DFT results

- ZB GaAs, V$_{\mathrm{As}}$-V$_{\mathrm{Ga}}$ pair, charge +1, spin 1/2, about Cs symmetry, nucleus: As with 3 Ga at 2.41 to 2.44 Å, 3.63 Å from the atom with the most spin, mean of 2 alike: PBEsol on HSE06 geometries (remark: sensitive to the k-mesh; the isotropic part lacks core polarization; in a test radical the isotropic part was over 25% off the all-electron value) Fermi contact hyperfine constant of ⁷⁵As 95.1 MHz, ⁷⁵As anisotropic hyperfine constant b (A∥ = a + 2b) 16.2 MHz